First-principles data

compound & space group & method & elastic Debye temperature [K] \\
\hline
Fr2I4Sn & I4/mmm, tetragonal & DFT (PBEsol) & 89.47 \\